DFT results

At the LDA level, CrAu4 (space group I4/m) shows a magnetic moment per atom of 0.73 μ_B/atom. At the HSE06 level, CoIn2 (space group Fm-3m, #225) (on the lattice of PdIn2) shows a magnetic moment per atom of 0.59 μ_B/atom.